Computed values

We ran r2SCAN with semicore states on an In atom (bonded to 6 O at 2.11 to 2.40 Å) in a-InGaZnO$_4$ (quenched structure 8, no defects) (remark: such values missed their lab check, which had only other elements; a learned potential made the glass) and found that its ¹¹⁵In quadrupolar coupling constant C_Q is 157 MHz.